[r2SCAN] VZnB [Cmcm] (remark: the magnetic order is undecided): largest atomic moment = 0.36 μB, magnetisation = 0.16 T, size of the spin polarisation at Fermi level = 6 %, lead of parallel spins over the best other order = 0.0 meV per magnetic atom
[r2SCAN] Ti₂NbW₃O₇ [P4mm, #99] (remark: the magnetic order is undecided): largest atomic moment = 0.15 μB, magnetisation = 0.04 T, size of the spin polarisation at Fermi level = 13 %, lead of parallel spins over the best other order = -1 meV per magnetic atom
[r2SCAN] LaTc₂Si₂ [I4/mmm, #139] (remark: the magnetic order is undecided): largest atomic moment = 0.38 μB, magnetisation = 0.00 T, size of the spin polarisation at Fermi level = 0.0 %, lead of parallel spins over the best other order = -1.7 meV per magnetic atom
[r2SCAN] HfMnB₄ [Cmmm, #65]: largest atomic moment = 1.60 μB, magnetisation = 0.00 T, size of the spin polarisation at Fermi level = 0.0 %, lead of parallel spins over the best other order = -20.4 meV per magnetic atom
[r2SCAN] NaZnFe₂O₄ [R-3m, #166] (remark: the magnetic order is undecided): largest atomic moment = 3.56 μB, magnetisation = 0.00 T, size of the spin polarisation at Fermi level = 0.0 %
[r2SCAN] Y4Sb3 [I-43d]: largest atomic moment = 0.31 μB, magnetisation = 0.16 T, size of the spin polarisation at Fermi level = 27 %, lead of parallel spins over the best other order = 12 meV per magnetic atom
[r2SCAN] O3-sodium titanium disulfide [R-3m, #166] (remark: the magnetic order is undecided): largest atomic moment = 0.77 μB, size of the spin polarisation at Fermi level = 0.0 %
[r2SCAN] MoMnRh₂ [I4/mmm, #139]: largest atomic moment = 3.61 μB, magnetisation = 0.00 T, size of the spin polarisation at Fermi level = 0.0 %, lead of parallel spins over the best other order = -42 meV per magnetic atom
[r²SCAN+rVV10] Sc2Ti2Si2H [I4/mmm]: largest atomic moment = 0.16 μB, magnetisation = 0.13 T, size of the spin polarisation at Fermi level = 10 %, lead of parallel spins over the best other order = 5 meV per magnetic atom
[r²SCAN+rVV10] Ti3O5 [Immm]: largest atomic moment = 0.36 μB, magnetisation = 0.00 T, size of the spin polarisation at Fermi level = 0.0 %, lead of parallel spins over the best other order = -12.1 meV per magnetic atom
[r2SCAN] TiH3 [Fm-3m]: largest atomic moment = 0.38 μB, magnetisation = 0.30 T, size of the spin polarisation at Fermi level = 8 %, lead of parallel spins over the best other order = 6 meV per magnetic atom
[r2SCAN] Ba₂YIrO₆ [Fm-3m, #225]: largest atomic moment = 0.85 μB, magnetisation = 0.16 T, size of the spin polarisation at Fermi level = 100 %, lead of parallel spins over the best other order = 45 meV per magnetic atom
[r²SCAN+rVV10] MnSe (manganese(II) selenide) [P4/nmm, #129]: largest atomic moment = 4.09 μB, magnetisation = 0.00 T, lead of parallel spins over the best other order = -348.4 meV per magnetic atom
[r²SCAN+U] NiF (nickel monofluoride) [Cmmm, #65]: largest atomic moment = 1.07 μB, magnetisation = 0.00 T, lead of parallel spins over the best other order = -34 meV per magnetic atom
[r²SCAN+U] Li3MoF5 [Cm]: largest atomic moment = 2.22 μB, magnetisation = 0.00 T, lead of parallel spins over the best other order = -20 meV per magnetic atom
[HSE06] Ba₂ThMn₂As₄ [C2/m, #12]: largest atomic moment = 4.27 μB, magnetisation = 0.00 T, lead of parallel spins over the best other order = -151 meV per magnetic atom
[r²SCAN+rVV10] Gd₃TiBi₅ [P6₃/mcm, #193] (remark: the magnetic order is undecided): largest atomic moment = 7.13 μB, magnetisation = 0.34 T, size of the spin polarisation at Fermi level = 10 %, lead of parallel spins over the best other order = -5 meV per magnetic atom
[r2SCAN] ScNbGe [P4/nmm]: largest atomic moment = 0.27 μB, magnetisation = 0.13 T, size of the spin polarisation at Fermi level = 27 %, lead of parallel spins over the best other order = 5 meV per magnetic atom
[r2SCAN] MnGeAs₂ (manganese germanium diarsenide) [I-42d, #122]: largest atomic moment = 4.09 μB, magnetisation = 0.00 T, lead of parallel spins over the best other order = -127 meV per magnetic atom
[r2SCAN] Ba2UO4Se2 [C2/m] (remark: the magnetic order is undecided): largest atomic moment = 0.52 μB, magnetisation = 0.00 T, size of the spin polarisation at Fermi level = 0.0 %, lead of parallel spins over the best other order = -1 meV per magnetic atom
[r²SCAN+U] Pb₂NiMnO₆ [R3, #146]: largest atomic moment = 2.68 μB, magnetisation = 0.49 T, lead of parallel spins over the best other order = 3 meV per magnetic atom
[r2SCAN] Ba₂AgTeO₆ [I4/m, #87]: largest atomic moment = 0.41 μB, magnetisation = 0.00 T, lead of parallel spins over the best other order = -10.3 meV per magnetic atom
[r2SCAN] GdCo2B2 [I4/mmm] (remark: the magnetic order is undecided): largest atomic moment = 7.06 μB, magnetisation = 1.38 T, size of the spin polarisation at Fermi level = 6 %, lead of parallel spins over the best other order = 3 meV per magnetic atom [lab value: saturation moment per atom 1.28 μB]
[r2SCAN] Rh₂Sn [Pnma, #62] (remark: the magnetic order is undecided): largest atomic moment = 0.21 μB, magnetisation = 0.08 T, size of the spin polarisation at Fermi level = 25 %, lead of parallel spins over the best other order = 4 meV per magnetic atom